{"compound": "MgZnO2", "space_group": "R3m", "method": "r2SCAN meta-GGA", "remark": "doubtful: it includes the strain energy of another functional's geometry", "ΔH_f [eV/atom]": -2.27}
{"compound": "TaNbO5", "space_group": "P21/m, No. 11", "method": "r2SCAN meta-GGA", "remark": "doubtful: it includes the strain energy of another functional's geometry", "ΔH_f [eV/atom]": -3.02}
{"compound": "ordered PbSi0.5Ge1.5", "space_group": "Cm, No. 8", "method": "GGA-PBEsol", "ΔH_f [eV/atom]": 0.24}
{"compound": "ZrNbCSi", "space_group": "R3m, No. 160", "method": "GGA-PBE", "ΔH_f [eV/atom]": -0.60}
{"compound": "ordered Ba0.5Sr0.5ZrO3", "space_group": "Fm-3m, No. 225", "method": "rSCAN", "remark": "doubtful: it includes the strain energy of another functional's geometry", "ΔH_f [eV/atom]": -3.61}
{"compound": "HfTi3TaN5", "space_group": "R3m, No. 160", "method": "SevenNet-l3i5 (machine-learned potential)", "ΔH_f [eV/atom]": -1.61}
{"compound": "TaSnPt2Te8", "space_group": "P2/m", "method": "PET-OMat-S (machine-learned potential)", "remark": "doubtful: it includes the strain energy of another functional's geometry", "ΔH_f [eV/atom]": -0.25}
{"compound": "Ce2YO3", "space_group": "P-3m1", "method": "MS2", "remark": "doubtful: it includes the strain energy of another functional's geometry", "ΔH_f [eV/atom]": -2.92}
{"compound": "PbZn4Te5", "space_group": "R3m, No. 160", "method": "PET-OMAD-S+D3(BJ) (machine-learned potential)", "ΔH_f [eV/atom]": -0.23}
{"compound": "CoAg3Cu2Sn6", "space_group": "P-3m1, No. 164", "method": "r2SCAN meta-GGA", "ΔH_f [eV/atom]": 0.10}
{"compound": "HfSi3C2Ge2", "space_group": "Cmm2, No. 35", "method": "GGA-PBEsol", "remark": "doubtful: it includes the strain energy of another functional's geometry", "ΔH_f [eV/atom]": 0.17}
{"compound": "BaAl2TiO6", "space_group": "P4/mmm, No. 123", "method": "GGA-PBEsol", "remark": "doubtful: it includes the strain energy of another functional's geometry", "ΔH_f [eV/atom]": -2.60}
{"compound": "ZnMnS2", "space_group": "R3m, No. 160", "method": "DFT-LDA", "remark": "not the ground state; doubtful: it includes the strain energy of another functional's geometry", "ΔH_f [eV/atom]": -0.53}
{"compound": "RuMnS4", "space_group": "Cmmm", "method": "DFT-LDA", "remark": "not the ground state; doubtful: it includes the strain energy of another functional's geometry", "ΔH_f [eV/atom]": -0.54}
{"compound": "Fe3Pd7Ga4", "space_group": "R3, No. 146", "method": "GGA-PBE", "ΔH_f [eV/atom]": -0.34}
{"compound": "SrHgPBr", "space_group": "Pmm2", "method": "revPBE+D3(BJ)", "ΔH_f [eV/atom]": -0.90}
{"compound": "TaNb2CN2", "space_group": "Immm, No. 71", "method": "GGA-PBE", "remark": "doubtful: it includes the strain energy of another functional's geometry", "ΔH_f [eV/atom]": -1.00}
{"compound": "TiMoCS", "space_group": "P-6m2, No. 187", "method": "GGA-PBE", "ΔH_f [eV/atom]": -0.79}
{"compound": "Nb3CrCo2B", "space_group": "Fd-3m, No. 227", "method": "GGA-PBE", "ΔH_f [eV/atom]": -0.18}
{"compound": "ordered Sn0.5Ge0.5", "space_group": "P3m1, No. 156", "method": "DFT-LDA", "remark": "doubtful: it includes the strain energy of another functional's geometry", "ΔH_f [eV/atom]": 0.09}
{"compound": "Gd2Co15Ga2", "space_group": "R-3m, No. 166", "method": "PBE+U", "ΔH_f [eV/atom]": -0.11}
{"compound": "Au2CuSn3", "space_group": "P63/mcm, No. 193", "method": "GGA-PBE", "ΔH_f [eV/atom]": -0.07}
{"compound": "Ga3InP4", "space_group": "Cm", "method": "MACE-MPA-0 (machine-learned potential)", "ΔH_f [eV/atom]": -0.35}
{"compound": "SnWTe4", "space_group": "P-6m2, No. 187", "method": "PET-MAD-S 1.6 (machine-learned potential)", "remark": "doubtful: it includes the strain energy of another functional's geometry", "ΔH_f [eV/atom]": 0.08}
{"compound": "Sn4Ge2Se3Te3", "space_group": "P2/m, No. 10", "method": "DFT-LDA", "ΔH_f [eV/atom]": -0.21}
{"compound": "GaAlNSb", "space_group": "R3m, No. 160", "method": "DFT-LDA", "ΔH_f [eV/atom]": -0.08}
{"compound": "InGaNAs", "space_group": "P3m1", "method": "DFT-LDA", "ΔH_f [eV/atom]": 0.09}
{"compound": "ordered Cd0.75Hg0.25Se0.5Te0.5", "space_group": "Pmm2, No. 25", "method": "PBE+D3", "ΔH_f [eV/atom]": -0.41}
{"compound": "MoReSe4", "space_group": "P-6m2, No. 187", "method": "MACE-MPA-0 (machine-learned potential)", "remark": "doubtful: it includes the strain energy of another functional's geometry", "ΔH_f [eV/atom]": -0.38}
{"compound": "monoclinic NiP2", "space_group": "C2/c, No. 15", "method": "r2SCAN meta-GGA", "ΔH_f [eV/atom]": -0.42, "measured": "formation enthalpy -40 kcal/mol (298 K)"}
{"compound": "TaVO5", "space_group": "Pm, No. 6", "method": "r2SCAN meta-GGA", "remark": "doubtful: it includes the strain energy of another functional's geometry", "ΔH_f [eV/atom]": -2.70}
{"compound": "Pb2CGe", "space_group": "R3m, No. 160", "method": "rSCAN", "remark": "doubtful: it includes the strain energy of another functional's geometry", "ΔH_f [eV/atom]": 0.99}